Task: estimate the PET-OMat-S (machine-learned potential) result for the (001) HfZr₂N₃ surface in Immm, orthorhombic (14.4 Å thin film).
Answer: surface energy γ 2.14 J m-2

Task: estimate the DFT-PBE result for the (110) surface of HfCoSi in F-43m (4.1 Å film).
Answer: surface energy γ 1.78 J m-2

Task: estimate the DFT-PBEsol result for the (010) surface of Pb3Sn2S5 in C2/m (11.7 Å film).
Answer: surface energy γ 0.17 J m-2

As measured, InP (F-43m) has a surface energy of 0.86 J/m² ((110) face, fracture surface energy).
Task: estimate the DFT-PBEsol result for the (110) NaCl-type InP surface (9.7 Å thin film).
Answer: surface energy γ 0.77 J m-2

As measured, the (001) surface of MgO (Fm-3m) has a surface energy of 1.2 J/m² ((001) face, extrapolated to 0 K, cleavage or contact angle).
Task: estimate the PET-OMAD-S (machine-learned potential) result for the (001) MgO surface in Fm3̄m, cubic (10.5 Å thin film).
Answer: surface energy γ 0.97 J m-2

Q: What does WC give for the (112̄0) Li₂Mg₄CoAu surface in R3̄m, rhombohedral (4.5 Å thin film) (remark: doubtful: it includes the strain energy of another functional's geometry)?
A: The surface energy γ is 1.03 J m-2.

Task: estimate the DFT-PBE result for the (100) surface of D022 TaPd3 in I4/mmm (7.9 Å film).
Answer: surface energy γ 2.08 J m-2

Q: What does DFT (LDA) give for the (010) Hf₃TiO₈ surface in Immm, orthorhombic (10.0 Å thin film)?
A: The surface energy γ is 1.36 J m-2.

Task: estimate the MACE-MPA-0 (machine-learned potential) result for the (11-20) surface of In2CS in R3m (3.8 Å film).
Answer: surface energy γ 0.54 J m-2

Q: What does PBE+D4 give for the (0001) covellite CuS surface (13.5 Å thin film) (remark: doubtful: it includes the strain energy of another functional's geometry)?
A: The surface energy γ is 0.94 J m-2.

Q: What does DFT (r2SCAN) give for the (100) LaGeSi surface in I4̄m2, tetragonal (4.3 Å thin film) (remark: doubtful: it includes the strain energy of another functional's geometry)?
A: The surface energy γ is 0.96 J m-2.

Task: estimate the MS2 result for the (111) L12 TaCo₃ surface in Pm3̄m, cubic (4.1 Å thin film) (remark: doubtful: it includes the strain energy of another functional's geometry).
Answer: surface energy γ 3.23 J m-2

Task: estimate the WC result for the (11-20) surface of Cd2SeTe in P3m1 (11.3 Å film) (remark: doubtful: it includes the strain energy of another functional's geometry).
Answer: surface energy γ 0.23 J m-2

In the lab, ZrO2 (tetragonal, P42/nmc) shows a mean surface energy of 0.9 J/m² (powder, nanostructure, surface enthalpy, nanocrystalline, area from XRD crystallite size, oxide melt solution calorimetry).
Q: What does CHGNet 0.3.0 (machine-learned potential) give for the (100) ZrO₂ surface in P4₂/nmc, tetragonal (9.0 Å thin film)?
A: The surface energy γ is 1.04 J m-2.

Task: estimate the DFT-PBE result for the (010) Si₂GeN₄ surface in P2₁/m, monoclinic (7.5 Å thin film).
Answer: surface energy γ 2.40 J m-2

Task: estimate the r2SCAN+D3(BJ)-ATM+SOC result for the (001) Pt₂GeSi surface in P2₁, monoclinic (10.9 Å thin film) (remark: doubtful: it includes the strain energy of another functional's geometry).
Answer: surface energy γ 1.02 J m-2